* AuTeI [P2<sub>1</sub>/c]: r2SCAN+rVV10 theoretical density 7.38 g/cm3, energy relative to the most stable decomposition products 47 meV per atom, cohesive energy E<sub>c</sub> 2.67 eV per atom
* Sn [I-42d], no spin: r²SCAN theoretical density 6.21 g/cm3, cohesive energy E<sub>c</sub> 3.11 eV per atom; vs measured: Sn (I41/amd): cohesive energy = 302.1 kJ/mol (atomization enthalpy at 298 K); Sn (β, tetragonal, I41/amd): density = 7.265 g/cm³ (293 K)